Simulation summary

formula & system & theory & remark & result \\
\hline
gas-phase reaction Al(CH3CH(CH2)CH3)2(MeCp) → Al(CH3CH(CH2)CH3)(MeCp) + CH3CH(CH2)CH3 & - & optB88-vdW//PBE0-D3(BJ) & not checked against measurements & reaction enthalpy ΔrH at T = 298 K 288.9 kJ/mol \\
amorphous SiO2 surface with 4.1 fluorine atoms per square nanometer & etch step (*O)2SiF2 + FNO(g) → (*O)SiF3 + *ONO (FNO breaking the Si-O back bond), attack on the 1.61 Å bond of the Si with pre-reaction bonds to F (1.56, 1.58 Å) and O (1.60, 1.61 Å), in a cell of 1.45 nm² & transition-state theory on HSE06-D3(BJ)//r²SCAN+rVV10 with a ωB97M-V cluster correction & r2SCAN+rVV10 missed its lab check on barriers; a lower path may exist; one patch of a glass that a learned potential made; one site of one small amorphous model; the surface is metastable, as it has a lower form & log₁₀ of the barrier-crossing rate (s⁻¹ per free site) from the gas phase at 25 °C and 1 Torr -2.8; log₁₀ of the barrier-crossing rate (s⁻¹ per free site) from the gas phase at 250 °C and 1 Torr -1.1; log₁₀ of the barrier-crossing rate (s⁻¹ per free site) from the gas phase at 600 °C and 1 Torr 0.0; log10 of the rate constant in s⁻¹ for reaction from the adsorbed state at 25 °C 3.8; log10 of the rate constant in s⁻¹ for reaction from the adsorbed state at 250 °C 6.8; log10 of the rate constant in s⁻¹ for reaction from the adsorbed state at 600 °C 8.5 \\